DFT results

## FeO [C2/c]
r²SCAN+U results
magnetic moment: 0.0 μB per atom

## La₃DyC₈ [P4/mmm]
r²SCAN results
remark: 4f moments left out
magnetic moment: 0.0 μB per atom

## Pt₆CuSn [Fm3̄m]
MS2 results
magnetic moment: 0.0 μB per atom

## inverse spinel Mg₂TiO₄ [Imma]
r²SCAN results
magnetic moment: 0.0 μB per atom